Compound & Case & Theory & Remark & Result \\
\hline
CdSn$_2$O$_2$Br$_2$ & N replacing O ($\mathrm{N_{O}}$) in a sheet, 25% N & r²SCAN & - & geometric thickness (center to center of the outermost atoms) 4.132 Å; mean dopant-site bond length (CN = 4) 2.181 Å; per-atom area change ΔA/A$_0$ -0.839 % \\
Mo$_5$Se$_8$Te$_2$ & neutral vacancy on the Se sublattice ($\mathrm{V_{Se}}$) (site 7 of 8) in a sheet, 30-atom cell & r²SCAN & - & geometric thickness (center to center of the outermost atoms) 3.889 Å; average outward relaxation of the first-neighbor shell around the defect -0.007 Å; displacement d$_{max}$ of the most displaced host atom 0.148 Å \\
HfMoSn2Se8 & Bi substituting for Sn in a sheet, 1 in 6 & r²SCAN & doubtful: a reported test of magnetic order or of stability may not show what is said of it & geometric thickness (center to center of the outermost atoms) 3.508 Å \\
BaPbI & neutral Pb vacancy in a sheet, 24-atom cell & r²SCAN & - & geometric thickness (center to center of the outermost atoms) 9.103 Å; average outward relaxation of the first-neighbor shell around the defect -0.494 Å; displacement d$_{max}$ of the most displaced host atom 0.548 Å \\
BiSb$_3$SeTe$_5$ & neutral vacancy on the Te sublattice ($\mathrm{V_{Te}}$) (site 2 of 5) in a sheet, 20-atom cell & PBEsol & - & geometric thickness (center to center of the outermost atoms) 7.430 Å; average outward relaxation of the first-neighbor shell around the defect -0.149 Å; displacement d$_{max}$ of the most displaced host atom 0.380 Å \\
VOF$_3$ & neutral vacancy on the O sublattice ($\mathrm{v_{O}}$) in a sheet, 40-atom cell & HSE06 & - & geometric thickness (center to center of the outermost atoms) 4.668 Å; average outward relaxation of the first-neighbor shell around the defect 0.549 Å; displacement d$_{max}$ of the most displaced host atom 1.317 Å \\
zinc tetracyanidoborate & neutral V_C (site 2 of 2) in a sheet, periodic cell with 19 atoms & HSE06 & - & geometric thickness (center to center of the outermost atoms) 9.575 Å \\
Pb3CdSSe3 & neutral Pb-on-Cd antisite in a sheet, 32-atom cell & HSE06 & - & geometric thickness (center to center of the outermost atoms) 3.312 Å; average outward relaxation of the first-neighbor shell around the defect 0.039 Å; displacement d$_{max}$ of the most displaced host atom 0.467 Å \\
TiS$_2$ & Ta replacing Ti ($\mathrm{Ta_{Ti}}$) in a sheet, 25% Ta & r²SCAN & - & geometric thickness (center to center of the outermost atoms) 2.885 Å; mean dopant-site bond length (CN = 6) 2.449 Å; per-atom area change ΔA/A$_0$ -0.611 % \\
Zr2TaSnSe8 & neutral Ta-on-Zr antisite (site 1 of 2) in a sheet, 36-atom cell & r²SCAN & - & geometric thickness (center to center of the outermost atoms) 3.277 Å; average outward relaxation of the first-neighbor shell around the defect -0.098 Å; displacement d$_{max}$ of the most displaced host atom 0.144 Å \\
ZrVTe$_4$ & neutral vacancy on the Te sublattice ($\mathrm{v_{Te}}$) (next to 1 V and 2 Zr) in a sheet, 36-atom cell & r²SCAN & - & geometric thickness (center to center of the outermost atoms) 3.834 Å; average outward relaxation of the first-neighbor shell around the defect 0.419 Å; displacement d$_{max}$ of the most displaced host atom 0.555 Å \\
BaAlSnH & film, in (11$\bar{2}$0) orientation,, about 11 Å thick (on the ordered crystal's own axes), with I for the outermost H & PBEsol & - & geometric thickness (center to center of the outermost atoms) 13.20 Å; nearest-neighbor distance between a substituted site and the rest of the film 2.664 Å \\